r2SCAN+rVV10//rev-vdW-DF2 run on dissociation of adsorbed CH2N into adsorbed HCN and H on W(110) (remark: the same calculation in rev-vdW-DF2 missed its lab check) finished: activation energy from the adsorbed reactant = 0.27 eV
detailed balance with unit sticking on RPBE//rev-vdW-DF2 run on I2 on Al-terminated gamma-TiAl(110) (remark: the same calculation in rev-vdW-DF2 missed its lab check on binding energies) finished: log10 of the thermal desorption rate constant k_des in s⁻¹ at 200 °C = 6.4, log10 of the thermal desorption rate constant k_des in s⁻¹ at 300 °C = 7.9, log10 of the thermal desorption rate constant k_des in s⁻¹ at 400 °C = 8.9
ωB97M-V/SMD//B3LYP-D4 with no outer waters and a literature proton hydration energy run on dissociation of aqueous [Zn(OH)2(H2O)3] into [Zn(OH)3(H2O)]⁻, H⁺ and H2O (remark: this method missed its lab check; the method's mean absolute error on like measurements is 4.1 log units) finished: acid dissociation constant (pKa) at 25 °C = 8.7, standard Gibbs free energy change for the reaction at 25 °C = 49.8 kJ mol⁻¹
DFT (r2SCAN) run on monoclinic (P21/c) HfO2 with uncompensated vacancies on 3.12% of the O sites, clamped to the polar phase's (111) plane at 0% biaxial strain, in its own lowest orientation, Hf32O62 cell (remark: not checked against measurements; the monoclinic phase is strongly distorted) finished: ⟨ε^S⟩, static relative permittivity = 25.1, ε_zz(0) at fixed strain, z along the film normal, long axis ≈55° and twofold axis ≈55° from z, z within its acute angle = 20.4, one third of the trace of the optical dielectric tensor = 4.94, minimum principal static dielectric constant (clamped, constant strain) = 15.7, middle eigenvalue of the static dielectric tensor at fixed strain = 22.8, largest principal static ε_r at constant strain = 36.8